Simulation summary

Cl6GeZr (#12)
functional: r2SCAN+rVV10
Zr 4d electron count per atom (filled states): 2.4
Ge 4s electron count per atom (filled states): 1.9
Ge 4s-band center vs. VBM (occupied states): -5.79 eV
Ge 4p electron count per atom (filled states): 1.5
Cl 3p electron count per atom (filled states): 5.4
Cl 3p-band center vs. VBM (occupied states): -2.61 eV

Cs2CeU2Se6 (C2/m)
functional: r2SCAN+rVV10
U 5f electron count per atom (filled states): 3.0
U 5f-band center vs. VBM (occupied states): -0.69 eV
Se 4p electron count per atom (filled states): 4.6
Se 4p-band center vs. VBM (occupied states): -2.90 eV

MgMn2Au9 intermetallic (#123)
functional: r2SCAN meta-GGA
Mn 3d electron count per atom (filled states): 5.4
normalized first moment of the occupied Mn 3d projected density of states about EF: -3.83 eV
Au 5d electron count per atom (filled states): 9.7
normalized first moment of the occupied Au 5d projected density of states about EF: -4.80 eV

CsLaPo2 (#166)
functional: r2SCAN+rVV10
Cs 5p electron count per atom (filled states): 6.0
Cs 5p-band center vs. VBM (occupied states): -8.59 eV
La 5d electron count per atom (filled states): 1.8
La 5d-band center vs. VBM (occupied states): -1.66 eV
La 4f electron count per atom (filled states): 0.2
La 4f-band center vs. VBM (occupied states): -0.68 eV

radium gadolinium platinum oxide RaGd2PtO5 (#127)
functional: r2SCAN meta-GGA
O 2p electron count per atom (filled states): 5.0
O 2p-band center vs. VBM (occupied states): -2.90 eV

Co6Ge2P (P-62m)
functional: r2SCAN meta-GGA
P 3p electron count per atom (filled states): 3.7
normalized first moment of the occupied P 3p projected density of states about EF: -6.11 eV

Na2LiGaAs2 (Cmce)
functional: r2SCAN meta-GGA
Ga 4s electron count per atom (filled states): 1.1
Ga 4s-band center vs. VBM (occupied states): -6.87 eV
Ga 4p electron count per atom (filled states): 2.0
As 4s electron count per atom (filled states): 1.6
As 4s-band center vs. VBM (occupied states): -10.10 eV
As 4p electron count per atom (filled states): 4.3

AsSc6Se3 (#11)
functional: r2SCAN meta-GGA
Sc 3d electron count per atom (filled states): 2.0
normalized first moment of the occupied Sc 3d projected density of states about EF: -2.08 eV
As 4s electron count per atom (filled states): 1.6
normalized first moment of the occupied As 4s projected density of states about EF: -11.57 eV
As 4p electron count per atom (filled states): 4.0
normalized first moment of the occupied As 4p projected density of states about EF: -3.52 eV

LaNi2Sb2 (C2/m)
functional: r2SCAN meta-GGA
Sb 5s electron count per atom (filled states): 1.6
normalized first moment of the occupied Sb 5s projected density of states about EF: -10.26 eV
Sb 5p electron count per atom (filled states): 3.5
normalized first moment of the occupied Sb 5p projected density of states about EF: -3.89 eV

RhPt3Ge4 (Pm)
functional: r2SCAN meta-GGA
Rh 4d electron count per atom (filled states): 8.4
normalized first moment of the occupied Rh 4d projected density of states about EF: -3.09 eV
Pt 5d electron count per atom (filled states): 8.9
normalized first moment of the occupied Pt 5d projected density of states about EF: -4.28 eV
Ge 4s electron count per atom (filled states): 1.5
normalized first moment of the occupied Ge 4s projected density of states about EF: -9.44 eV

rubidium sodium iridium oxide Rb3NaIr2O8 (#12)
functional: r2SCAN meta-GGA
Rb 4p electron count per atom (filled states): 6.0
Rb 4p-band center vs. VBM (occupied states): -10.48 eV
Ir 5d electron count per atom (filled states): 6.1
Ir 5d-band center vs. VBM (occupied states): -5.81 eV
O 2p electron count per atom (filled states): 4.9
O 2p-band center vs. VBM (occupied states): -3.94 eV

La3RhAg intermetallic (#62)
functional: r2SCAN meta-GGA
Ag 4d electron count per atom (filled states): 9.7
normalized first moment of the occupied Ag 4d projected density of states about EF: -5.08 eV

vanadium molybdenum gallium carbide VMoGaC (#164)
functional: r2SCAN meta-GGA
Ga 4p electron count per atom (filled states): 2.2
normalized first moment of the occupied Ga 4p projected density of states about EF: -3.67 eV
C 2p electron count per atom (filled states): 3.2
normalized first moment of the occupied C 2p projected density of states about EF: -5.15 eV

VCo6Ga5 (Cmmm)
functional: r2SCAN meta-GGA
V 3d electron count per atom (filled states): 3.9
normalized first moment of the occupied V 3d projected density of states about EF: -2.75 eV
Co 3d electron count per atom (filled states): 7.9
normalized first moment of the occupied Co 3d projected density of states about EF: -2.23 eV
Ga 4s electron count per atom (filled states): 1.1
normalized first moment of the occupied Ga 4s projected density of states about EF: -7.94 eV

La2Mg2Sn3 intermetallic (#12)
functional: r2SCAN meta-GGA
Sn 5p electron count per atom (filled states): 3.4
normalized first moment of the occupied Sn 5p projected density of states about EF: -1.50 eV

Na2Ca3PuS6 (C2/m)
functional: r2SCAN meta-GGA
Pu 6d electron count per atom (filled states): 2.4
Pu 5f electron count per atom (filled states): 5.0
Pu 5f-band center vs. VBM (occupied states): -1.38 eV
S 3p electron count per atom (filled states): 5.1
S 3p-band center vs. VBM (occupied states): -1.69 eV

CoNi2O24P6V3 (#1)
functional: r2SCAN+U
Ni 3d electron count per atom (filled states): 8.2
Ni 3d-band center vs. VBM (occupied states): -4.23 eV
Co 3d electron count per atom (filled states): 7.1
Co 3d-band center vs. VBM (occupied states): -2.22 eV
V 3d electron count per atom (filled states): 2.9
V 3d-band center vs. VBM (occupied states): -4.28 eV

KNaCaSn intermetallic (#216)
functional: r2SCAN meta-GGA
K 3p electron count per atom (filled states): 6.0
K 3p-band center vs. VBM (occupied states): -15.48 eV
Sn 5s electron count per atom (filled states): 1.7
Sn 5s-band center vs. VBM (occupied states): -6.24 eV
Sn 5p electron count per atom (filled states): 4.4
Sn 5p-band center vs. VBM (occupied states): -0.83 eV

C14H22Cd2N6O12 (#2)
functional: r2SCAN+rVV10
Cd 4d electron count per atom (filled states): 10
Cd 4d-band center vs. VBM (occupied states): -6.20 eV
C 2p electron count per atom (filled states): 2.7
C 2p-band center vs. VBM (occupied states): -4.87 eV
O 2p electron count per atom (filled states): 4.7
O 2p-band center vs. VBM (occupied states): -3.46 eV

cesium lithium cadmium chloride CsLi2Cd2Cl7 (#139)
functional: r2SCAN+rVV10
Cs 5p electron count per atom (filled states): 6.0
Cs 5p-band center vs. VBM (occupied states): -5.90 eV
Cd 4d electron count per atom (filled states): 10
Cd 4d-band center vs. VBM (occupied states): -6.64 eV
Cl 3p electron count per atom (filled states): 5.7
Cl 3p-band center vs. VBM (occupied states): -1.36 eV

YCoSn intermetallic (#12)
functional: r2SCAN meta-GGA
Y 4d electron count per atom (filled states): 2.1
normalized first moment of the occupied Y 4d projected density of states about EF: -2.34 eV
Co 3d electron count per atom (filled states): 8.0
normalized first moment of the occupied Co 3d projected density of states about EF: -1.60 eV
Sn 5s electron count per atom (filled states): 1.4
normalized first moment of the occupied Sn 5s projected density of states about EF: -8.06 eV

Ca2Cu3Ga4 intermetallic (#69)
functional: r2SCAN meta-GGA
Cu 3d electron count per atom (filled states): 9.7
normalized first moment of the occupied Cu 3d projected density of states about EF: -3.37 eV
Ga 4s electron count per atom (filled states): 1.4
normalized first moment of the occupied Ga 4s projected density of states about EF: -6.07 eV
Ga 4p electron count per atom (filled states): 2.5
normalized first moment of the occupied Ga 4p projected density of states about EF: -2.98 eV

Mg4AgGa intermetallic (#12)
functional: r2SCAN meta-GGA
Ag 4d electron count per atom (filled states): 9.9
normalized first moment of the occupied Ag 4d projected density of states about EF: -5.56 eV
Ga 4s electron count per atom (filled states): 1.7
normalized first moment of the occupied Ga 4s projected density of states about EF: -6.12 eV
Ga 4p electron count per atom (filled states): 3.3
normalized first moment of the occupied Ga 4p projected density of states about EF: -2.87 eV

calcium cobalt rhodium nitride Ca2CoRhN2 (#47)
functional: r2SCAN meta-GGA
Co 3d electron count per atom (filled states): 7.6
normalized first moment of the occupied Co 3d projected density of states about EF: -2.44 eV
Rh 4d electron count per atom (filled states): 8.0
normalized first moment of the occupied Rh 4d projected density of states about EF: -2.60 eV
N 2p electron count per atom (filled states): 4.4
normalized first moment of the occupied N 2p projected density of states about EF: -4.34 eV

lithium lead osmium oxide LiPb2OsO6 (#87)
functional: r2SCAN meta-GGA
Pb 6s electron count per atom (filled states): 1.8
normalized first moment of the occupied Pb 6s projected density of states about EF: -6.69 eV
Pb 6p electron count per atom (filled states): 0.9
normalized first moment of the occupied Pb 6p projected density of states about EF: -4.42 eV
Os 5d electron count per atom (filled states): 4.9
normalized first moment of the occupied Os 5d projected density of states about EF: -6.02 eV

Cu2PbS4Si (#154)
functional: r2SCAN meta-GGA
Pb 6s electron count per atom (filled states): 2.0
Pb 6s-band center vs. VBM (occupied states): -7.94 eV
Pb 6p electron count per atom (filled states): 1.4
Cu 3d electron count per atom (filled states): 9.8
Cu 3d-band center vs. VBM (occupied states): -1.73 eV
Si 3p electron count per atom (filled states): 2.2

potassium thallium fluoride KTlF3 (#2)
functional: r2SCAN meta-GGA
K 3p electron count per atom (filled states): 6.0
K 3p-band center vs. VBM (occupied states): -11.42 eV
Tl 6s electron count per atom (filled states): 1.2
Tl 6s-band center vs. VBM (occupied states): -3.08 eV
Tl 6p electron count per atom (filled states): 0.5
Tl 6p-band center vs. VBM (occupied states): -3.29 eV

Pt2Bi2Te (P21/m)
functional: r2SCAN+rVV10
Te 5s electron count per atom (filled states): 1.9
normalized first moment of the occupied Te 5s projected density of states about EF: -11.67 eV
Te 5p electron count per atom (filled states): 4.2
normalized first moment of the occupied Te 5p projected density of states about EF: -3.43 eV

Sr3In7Ga2 intermetallic (#65)
functional: r2SCAN meta-GGA
In 5s electron count per atom (filled states): 1.2
normalized first moment of the occupied In 5s projected density of states about EF: -5.29 eV
In 5p electron count per atom (filled states): 2.2
normalized first moment of the occupied In 5p projected density of states about EF: -2.57 eV
Ga 4s electron count per atom (filled states): 1.2
normalized first moment of the occupied Ga 4s projected density of states about EF: -6.57 eV

RbLiPbF6 (P-31c)
functional: r2SCAN meta-GGA
Rb 4p electron count per atom (filled states): 6.0
Rb 4p-band center vs. VBM (occupied states): -5.88 eV
Pb 6s electron count per atom (filled states): 0.8
Pb 6s-band center vs. VBM (occupied states): -5.31 eV
Pb 6p electron count per atom (filled states): 0.7
Pb 6p-band center vs. VBM (occupied states): -2.22 eV

HfPdZn2 (F-43m)
functional: r2SCAN meta-GGA
Hf 5d electron count per atom (filled states): 3.7
normalized first moment of the occupied Hf 5d projected density of states about EF: -2.33 eV
Pd 4d electron count per atom (filled states): 9.3
normalized first moment of the occupied Pd 4d projected density of states about EF: -3.63 eV
Zn 3d electron count per atom (filled states): 9.9
normalized first moment of the occupied Zn 3d projected density of states about EF: -7.44 eV

molybdenum manganese silicide Mo3Mn3Si2 (#155)
functional: r2SCAN meta-GGA
Mo 4d electron count per atom (filled states): 5.4
normalized first moment of the occupied Mo 4d projected density of states about EF: -2.89 eV
Mn 3d electron count per atom (filled states): 5.8
normalized first moment of the occupied Mn 3d projected density of states about EF: -2.56 eV
Si 3p electron count per atom (filled states): 3.0
normalized first moment of the occupied Si 3p projected density of states about EF: -4.24 eV